SrSmAl3O7 in Cmm2, (021) facet | r2SCAN (remark: may be polar) | surface energy: 1.57 J m⁻²
Mg2HgS3 in Cc | the study of doping limits (r2SCAN+rVV10, against HSE06's band edges) | depth of the n-type pinning level below the bottom of the conduction band: 0.11 eV | E_pin(p-type) − E_VBM: 0.49 eV
rock-salt TlCl in Fm-3m | r2SCAN+rVV10 | computed band gap Eg: 2.52 eV; vs measured: TlCl (Pm-3m): band gap 3.22 eV (indirect)
ThGeO4 in I41/amd, (100) surface, atoms: as cut, against: GaAs | r2SCAN | VBM depth below vacuum (semi-local functional): 7.90 eV | χ (semilocal DFT): 3.17 eV
RbDySe4 in P4/nbm | r2SCAN+rVV10 | G: 25 GPa | modulus of elasticity: 62 GPa
zinc-blende CdS, Ga in an interstitial position (Ga_i) | r2SCAN, against HSE06's band edges | deepest defect level measured from the nearest band edge: 0.80 eV
La4GeTe3 in Cmmm | r2SCAN+rVV10 | net magnetization: 0.00 Bohr magnetons per atom
Cu2SiTe2Se in Cmc21 | HSE06 with spin-orbit coupling | Eg,dir − Eg (HSE06+SOC): 0.17 eV | spin–orbit lowering of the HSE06 gap Eg: 0.06 eV
Hf3TaO in Pm-3m | r2SCAN | net magnetization: 0.00 Bohr magnetons per atom
CoNiAs2 in P-3m1, (10-10) facet | the study of adsorption in BEEF-vdW (on RPBE's structures) | BEEF-vdW ensemble spread of the H* binding energy: 0.12 eV | BEEF-vdW ensemble spread of the O* binding energy: 0.33 eV | Bayesian error estimate (BEEF-vdW) for the difference in hydrogen and oxygen adsorption energies: 0.28 eV
Th3Cu4P4O2 in I4/mmm | r2SCAN | ΔHf: -1.63 eV per atom
Ta5Be2As in I4/mcm, (105) surface | r2SCAN | surface energy: 2.59 J m⁻²
MgZn2Te3 in Cc | DD-RSH-CAM with spin-orbit coupling | computed lowest direct band-to-band transition energy minus band gap in DD-RSH-CAM: 0.00 eV
TaAlB in Cmcm, (010) facet | the study of adsorption in HSE06+D4 (starting from r2SCAN's structures) | E_ads(O) from HSE06+D4: -1.55 eV
V3Ru4Si in R-3m, (12-38) surface | r2SCAN | surface energy: 2.66 J m⁻²
ZrTi2O6 in P1, neutral Ti vacancy | r2SCAN | total magnetic moment change ΔM upon vacancy formation: 2 μ_B
MnIrSi in Pnma | r2SCAN | G: 92 GPa | modulus of elasticity: 235 GPa
RuSeS in P213, start: r²SCAN | GW (G0W0 from r2SCAN) | computed band gap Eg: 1.00 eV
ordered Sc0.25Al0.75N in Amm2, Pd-on-Sc substitution (Pd_Sc) | r2SCAN, against HSE06's band edges | donor transition level below the conduction band minimum: 2.62 eV | acceptor level above the VBM: 2.61 eV | deepest defect level measured from the nearest band edge: 1.52 eV
V4C3H in R-3m, (01-15) facet | r2SCAN | surface energy: 2.01 J m⁻²
MnF3 in R-3c | r2SCAN | density ρ: 3.44 g/cm³ | E_coh per atom: 4.31 eV per atom | total density of states (TDOS) at EF: 0.047 per eV per atom; vs measured: MnF3 (C2/c): cohesive energy 4.12 eV per atom (heats of formation); MnF3 (triclinic, distorted rhombohedral, P-1): density 3.66 g/cm³ (powder, X-ray diffraction)
TlLuTe2 in R-3m | r2SCAN+rVV10 | density ρ: 7.99 g/cm³ | formation energy ΔEcp relative to the most competing phases: -50 meV atom⁻¹ | E_coh per atom: 4.14 eV per atom; vs measured: density 7.73 g/cm³ (α-NaFeO2 type, X-ray density)
Th2Ir4Ga3 in Cmce | r2SCAN | density ρ: 14.71 g/cm³ | formation energy ΔEcp relative to the most competing phases: -18 meV atom⁻¹ | E_coh per atom: 6.31 eV per atom | total density of states (TDOS) at EF: 0.47 per eV per atom
Ag2BiGa2Al7S16 in C2 | DD-r2SCANH with spin-orbit coupling | computed band gap Eg: 1.94 eV